Simulation summary

## Mo2N in I41/amd, no. 141, copper diffusing by the vacancy mechanism, on the Mo sublattice, in a pair with one Mo vacancy
PBEsol on r2SCAN geometries results
remark: the same calculation in r2SCAN missed its lab check; the host's order may not be its lowest; the perfect host can distort, which makes this less sure; may not be converged with the cell's size
Ea for diffusion at constant cv: 2.82 eV

## YAG (Y3Al5O12) in Ia-3d, Si on Al's site, on the 24d site with 4 O neighbours at a mean 1.77 Å, in the growth that favours it most, with chemical potentials relative to the elements of 0 eV for Si and -1.36 eV for Al
r2SCAN with HSE06 band edges results
remark: not checked against measurements
E_form at the VBM (q = +1): -4.53 eV
defect formation enthalpy with the Fermi energy at midgap: -1.41 eV

## hydroxylated ZnO (wurtzite) (0001), 5.6 bridging OH/nm^2, reaction O-H* + ZnEt2 → O-ZnEt* + C2H6 (first ligand exchange), 1.08 nm² simulation cell
r2SCAN+rVV10 results
remark: the polar slab has an unscreened field
zero-point correction to the activation barrier (from an intermediate): -0.12 eV
change in the transition-state energy on including ZPE, versus separated reactants: -0.09 eV
zero-point energy correction to the adsorption energy before reaction: -0.01 eV

## bis(1-dimethylamino-2-methyl-2-propoxo)germanium adsorbed on hydroxylated α-Al2O3(0001), with 15.3 bridging OH per nm², molecular adsorption, coverage 0.73 nm⁻²
RPBE-D3//r2SCAN+rVV10 results
remark: not checked against measurements
electronic adsorption energy ΔE_ads, exothermic negative: -1.32 eV